First-principles data

[HSE06-D3(BJ)//r2SCAN+rVV10] methylated a-SiO2 (SiOCH model) with 2.8 Si-CH3 and 1.4 OH per nm², reaction O-H* + SiMe3Cl → O-SiMe3* + HCl (SiMe3Cl = chlorotrimethylsilane), slab cell with a surface area of 1.45 nm² (remark: not checked against measurements; one patch of a glass that a learned potential made; the slab may have a lower form): reaction energy before product desorption, relative to the separated reactants = -0.72 eV, energy of the separated products relative to the separated reactants = -0.36 eV, product desorption energy = 0.36 eV
[DFT-r2SCAN] InGaZnO4 with an amorphous structure, Ga atom (bonded to 4 O; 3.82 Å from the defect) at an O vacancy (charge +2; the missing O was bonded to 3 In and 1 Ga; nearest metals In at 2.2 Å, Ga at 2.4 Å, In at 2.4 Å, In at 2.6 Å and Ga at 3.4 Å) (remark: such values missed their lab check; a learned potential made the glass): ⁷¹Ga quadrupole coupling C_Q (eQV_zz/h) = -23.8 MHz, quadrupolar asymmetry = 0.88
[rev-vdW-DF2] Mo((CH3)3CN)Cl adsorbed on Mo(110) (remark: this method missed its lab check): formation energy with Mo(s), CH4(g), NH3(g), HCl(g) and H2(g) as reference species = 0.03 eV
[PBEsol on r2SCAN+rVV10 geometries] (001)-oriented SrRuO3/P4mm-PbTiO3/SrRuO3 heterostructure with SrO-terminated electrodes under short-circuit boundary conditions, 17 cation planes thick, ending in TiO2, cubic perovskite SrRuO3 strained to fit the film, abrupt single-domain model, with Zr in place of all the outermost cations at its top interface, polarized toward the top interface (remark: not checked against measurements; sensitive to spin; a band edge is near the Fermi level in r2SCAN+rVV10, so carriers may spill into the film; sensitive to spin in the reference capacitor; carriers spilled into the film in r2SCAN+rVV10, so barriers and fields reflect a pinned band edge, not the interface in the reference capacitor): Δ(E_CBM − EF) at the top interface relative to the stoichiometric termination = 0.15 eV
[RPBE//PBE0-D3(BJ)] gas-phase reaction Al(CH3)ClI → AlI + CH3Cl (remark: the same calculation in ωB97M-V missed its lab check on main-group barriers): Eyring activation enthalpy at 298 K (single step) = 373.6 kJ/mol
[r2SCAN+rVV10] pristine ruthenium (0001) substrate, C atom (in CH3Al; bonded to 3 H and Al) of reacted AlMe2Cl (split into CH3Al (on Ru), CH3 (on Ru) and Cl (on Ru)), θ = 0.99 nm⁻² (remark: other products may be lower): internuclear distance of the carbon-hydrogen bond = 1.09 Å, internuclear distance of the carbon-aluminum bond = 1.95 Å, height above the topmost non-hydrogen atom of the adsorbate-free surface = 4.0 Å
[rev-vdW-DF2] BCl3 adsorbed on bare Cu(100), coverage 0.99 per nm², intact: shortest interfacial B-Cu bond, adsorbate B to substrate Cu = 2.20 Å
[r2SCAN ΔSCF on r2SCAN+rVV10 geometries] β-Si3N4 (0001) facet functionalized with NH2 at 6.0/nm² and NH at 6.0/nm², Cl atom (in ClH4HfN2; bonded to Hf; accepting an H bond from N) of the adsorbed product of the step N-HfCl2(NH2)* + NH3 → N-HfCl(NH2)2* + HCl (earlier: HfCl4 binds at N-H and loses Cl as HCl, then NH3 replaces the grafted group's Cl with NH2, releasing HCl), θ = 0.67 nm⁻² (remark: not checked against measurements; the product may have lower forms): Cl 2p3/2 XPS chemical shift referenced to the Cl atom bonded to Hf in the free HfCl4 molecule = -4.47 eV, Cl 2p3/2 CLS in the initial-state approximation, relative to Cl bonded to Hf in isolated HfCl4 molecules = -3.50 eV, final-state effect on the Cl 2p3/2 core-electron binding energy shift from Cl bonded to Hf in gaseous HfCl4 = -0.97 eV
[transition-state theory on r2SCAN+rVV10 (no better than guessing on published processes)] Ru(0001) (bare) versus SiOCH, represented by methylated amorphous SiO2 with 2.8 Si–CH3 and 1.4 OH per nm², initial uptake of tricarbonyl(1,3-cyclohexadiene)ruthenium after the inhibitor bis(dimethylamino)dimethylsilane (100 Pa; a full layer wherever it stays), precursor partial pressure 10 Pa (remark: this method missed its lab check on sticking probabilities; first steps on ideal surfaces, not a film's selectivity; one patch of a glass that a learned potential made; the slab may have a lower form; this approach missed its lab check on selectivity; uptake on Ru(0001) is rough; uptake on SiOCH may be too high): log10 of the ratio of the uptake rate on Ru(0001) to that on SiOCH at 150 °C = 9.6, log10 of the ratio of the uptake rate on Ru(0001) to that on SiOCH at 250 °C = 7.6, log10 of the ratio of the uptake rate on Ru(0001) to that on SiOCH at 350 °C = 6.3
[DFT-HSE06] c-Si, S on a lattice site neighboring C on a lattice site (S_Si–C_Si), charge +1, spin 1/2, about C3v symmetry, nucleus: Si with 4 Si at 2.35 to 2.36 Å, 4.01 Å from the atom with the most spin, mean of 3 alike (remark: sensitive to the k-mesh; the isotropic part lacks core polarization): smallest-magnitude principal value of the ²⁹Si hyperfine tensor = 3.88 MHz, ²⁹Si A-tensor principal component of second-largest magnitude = 4.78 MHz, ²⁹Si principal hyperfine coupling constant of largest magnitude = 5.23 MHz
[DFT-r2SCAN] amorphous ternary oxide containing indium and zinc in a mole ratio of 1 to 5, Zn atom (bonded to 3 O; 1.66 Å from the defect) at an O vacancy (charge 0; the missing O was bonded to 1 In and 4 Zn; nearest metals Zn at 1.7 Å, Zn at 1.7 Å, In at 2.3 Å, Zn at 2.3 Å and Zn at 2.4 Å) (remark: such values missed their lab check; a learned potential made the glass; it may ionize in a larger cell; the sign means little, as η is near 1): zinc-67 quadrupolar coupling C_Q = 18.6 MHz, quadrupolar asymmetry = 0.91
[HSE06 + Boltzmann transport with a constant relaxation time] D022 TaPd3 (I4/mmm), r2SCAN structure (remark: the same calculation in r2SCAN missed its lab check on Hall coefficients for a constant mean free path): low-field ordinary Hall constant at 295 K for a field applied along the a direction (positive if hole-like) = 2.57 ×10⁻¹⁰ m³/C, weak-field ordinary Hall constant at 295 K for a c-axis field (positive if hole-like) = 3.30 ×10⁻¹⁰ m³/C, direction-averaged ordinary low-field Hall coefficient RH at 295 K (negative for electrons) = 2.81 ×10⁻¹⁰ m³/C
[optB88-vdW//rev-vdW-DF2] CNH2 adsorbed on Rh(111) precovered with 4.0 C per nm², 1.01 nm² cell (remark: the same calculation in rev-vdW-DF2 missed its lab check on clean surfaces): reaction energy to form it from the gases CH4, NH3 and H2 = 0.84 eV, ΔΔE_ads vs. clean surface (positive = weaker binding) = 0.20 eV
[transition-state theory on rev-vdW-DF2//r2SCAN+rVV10] clean (110) surface of tungsten, reaction Hf(MeCp)2Me2 → C14H19Hf* + H* (by C-H scission; Hf(MeCp)2Me2 = dimethylbis(methylcyclopentadienyl)hafnium) at a full inhibitor layer of aniline (bound by aniline → C6H6N* + ½ H2; 2.0 per nm²), 1.48 nm² slab cell, gas phase at 10 Pa (remark: not checked against measurements; an unconfirmed saddle; assumes that the H is carried off; with estimated vibrations): log10 of the net turnover frequency in s⁻¹ at 150 °C, neglecting competing reactions = 0.3, log10 of the net turnover frequency in s⁻¹ at 250 °C, neglecting competing reactions = -0.4, log10 of the net turnover frequency in s⁻¹ at 350 °C, neglecting competing reactions = -0.8
[r2SCAN with semicore states] amorphous phase of In-Ga-Zn-O with 2:1:1 cation stoichiometry, O atom (bonded to 3 In at 2.08 to 2.25 Å), defect-free quenched configuration #6 (remark: such values missed their lab check; a learned potential made the glass): oxygen-17 quadrupolar coupling C_Q = 3.59 MHz
[DFT-HSE06] HfO2 (Pca21), Ru on Hf's site: lowest value of q among the stable charge states = -4 e
[ωB97X-D3(BJ)] gaseous TiCl3(OSiH3), name: trichloro(siloxo)titanium: ZPE = 0.935 eV
[ωB97X-D3(BJ)] gaseous Zr(NH2), name: amidozirconium (remark: a ground state's spin is unsure): harmonic frequency 1 of 6 (lowest to highest) = 383 cm^-1, harmonic frequency 2 of 6 (lowest to highest) = 449 cm^-1, harmonic frequency 3 of 6 (lowest to highest) = 665 cm^-1, harmonic frequency 4 of 6 (lowest to highest) = 1514 cm^-1, harmonic frequency 5 of 6 (lowest to highest) = 3542 cm^-1, harmonic frequency 6 of 6 (lowest to highest) = 3641 cm^-1
[DFT-r2SCAN] monoclinic P21/c ZrO2 with 3.12% cation-site Be doping and 1.56% of O sites vacant for charge compensation, epitaxial constraint: polar phase (001), biaxial strain 0%, orientation of lowest energy for this phase, 1 SQS, Zr31BeO63 (remark: not checked against measurements): pseudocubic short-axis length = 5.089 Å, intermediate axis length of the pseudocubic unit cell = 5.286 Å, longest pseudocubic axis = 5.308 Å
[DFT-r2SCAN] O vacancy capturing one H in amorphous In-Ga-O (In:Ga = 1:5), charge state 0, H bonded to two Ga atoms (1.61 and 1.75 Å), closest O 2.38 Å away from H (remark: a learned potential made the glass): net atomic charge of H from Bader analysis = -0.44 e
[r2SCAN ΔSCF on HSE06 geometries] bilayer of a-HfO2 on top of a-In3GaZn2O8, added F atom (bonded to 1 Zn at 1.99 Å, 1 Hf at 2.17 Å and 1 Ga at 2.17 Å; 0.6 Å into the amorphous In3GaZn2O8 from the interface) at an O vacancy with added F (charge +1; 0.6 Å into the amorphous In3GaZn2O8 from the interface) in a stack (remark: atoms' shifts narrowly missed their lab check; one small model of the interface; includes a wider rearrangement of the stack): ECL(F 1s) − E_VBM(a-In3GaZn2O8) on a binding-energy scale calibrated to one measured line = 684.18 eV
[r2SCAN-D4//PBE0-D3(BJ)] gas-phase reaction AlH3(NMe3) + HF → AlH2F(NMe3) + H2: reaction enthalpy at 298 K = -189.7 kJ/mol
[PBEsol on HSE06 geometries] bilayer of a-SiO2 on top of a-InGaZnO4, model's only O atom bonded to three Ga and one Zn in the amorphous InGaZnO4 in a stack (remark: atoms' shifts narrowly missed their lab check; one small model of the interface): initial-state O 1s core-level shift relative to the mean line inside amorphous InGaZnO4 = 0.08 eV
[r2SCAN + transition-state theory with a kT/h prefactor] regular Si-O bond near the interface of Si4O5N2 on Si(001), 0.7 Å into the Si from interface 1, total charge 0, reaction: Si-O + H2 → Si-H + H-O (remark: one path at one site in one model; not checked against measurements): lg(kf/s⁻¹), ZPE-corrected, at 125 °C = -2.2, lg(kf/s⁻¹), ZPE-corrected, at 400 °C = 4.2, log10 of the ZPE-corrected reverse rate constant in s⁻¹ at 125 °C = -1.2, log10 of the ZPE-corrected reverse rate constant in s⁻¹ at 400 °C = 4.8
[TASK on r2SCAN geometries] GaN (P63mc), deformation-type intrinsic stacking fault (I2) on (0001), biaxially stretched by 2% in the plane, recurring with a period of 51 Å (remark: not checked against measurements): calculated BGN = 0.081 eV, valence band edge shift with respect to the perfect crystal = 0.019 eV, ΔEc relative to the perfect crystal (positive = higher in energy) = -0.062 eV
[ωB97X-D3(BJ)] transition state of the gas-phase abstraction Ru(PhEt)(chd) + CH3 → Ru(cyclo[CH2CHCHCHCHCH])(PhEt) + CH4, doublet path; PhEt: ethylbenzene, chd: 1,3-cyclohexadiene: imaginary-mode wavenumber (magnitude) = 1553 cm^-1, Hirshfeld charge of the first reactant fragment = 0.05 e, total spin population on the atoms of the first reactant = 0.46
[DFT-HSE06] STHs (O-O peroxide defect, q = +2) in a-In-Ga-O (In/Ga = 2/1) (remark: a learned potential made the glass; not checked against measurements, and a related check on crystals missed): standard deviation σ of the defect transition level between charge states +2 and 0, over sites at the VB top = 0.12 eV, standard deviation of the (+2/0) charge transition level above the VBM, across sites at the top of the valence band = 0.06 eV
[binary-encounter-Bethe (BEB) theory on Hartree-Fock orbitals with an ωB97M-V threshold] gaseous MoBr4, name: molybdenum tetrabromide (remark: not checked against measurements; its ionization threshold is unsure; Hartree-Fock's electronic state may differ from DFT's): electron-impact total ionization cross section (TICS) at 70 eV = 19.0 Å², electron-impact total ionization cross section (TICS) at 100 eV = 18.0 Å², electron-impact total ionization cross section (TICS) at 200 eV = 13.8 Å², electron-impact total ionization cross section (TICS) at 500 eV = 7.83 Å², electron-impact total ionization cross section (TICS) at 1000 eV = 4.69 Å²
[r2SCAN+rVV10] hydrogenated a-SiCN containing 39 atom % H (Si36N22C28H54 supercell), reaction Si-C + CH3OH → Si-OCH3 + H-C of one molecule with one Si-C bond, after reaction at a single typical site (originally: bond length 1.87 Å, attacked Si with 1 N and 3 C neighbors, departing C with 2 H and 2 Si at 105°, 113° and 117° to the bond) (remark: the glass is a bond-switching model): net Bader charge of the silicon atom under attack = 2.96 e, Bader charge of the leaving carbon = -0.71 e, net atomic charge of the molecule's O from Bader analysis = -1.40 e, atoms-in-molecules (AIM) net charge of the transferred hydrogen = 0.08 e
[DFT-PBEsol] perovskite SrHfO3 with 1 Ga for Hf and 1 Ta for Hf in 8 formula units, lowest arrangement found, stress-free, space group P-1, pseudocubic axes a ≤ b ≤ c (remark: the same calculation in r2SCAN+rVV10 missed its lab check): wavenumber of the soft transverse optical phonon polarised along a = 193 cm^-1, soft-mode frequency (E ∥ b) = 241 cm^-1, soft-mode frequency ωs in the c direction = 181 cm^-1, relative weight of the soft mode in the phonon part of the permittivity (E ∥ a) = 0.12, soft-mode fraction of the ionic dielectric constant along b = 0.11, soft-mode fraction of the ionic dielectric constant along c = 0.15
[RPA@PBEsol//r2SCAN+rVV10] HCl adsorbed on diamond(100)-(2×1) with one H on each dimer atom, adsorbed as the whole molecule, 0.99 per square nanometre (remark: not checked against measurements): Ead (negative values indicate attraction to the surface) = -0.10 eV
[r2SCAN+rVV10] HCl adsorbed on TiN(111), with a full layer of O in the places of the next N, coverage 1.08 per nm², intact (remark: an idealized termination): minimum H-bond length, adsorbate Cl-H···O (H···acceptor distance) = 1.98 Å, largest Cl-H bond length change, adsorbed minus free molecule = 0.011 Å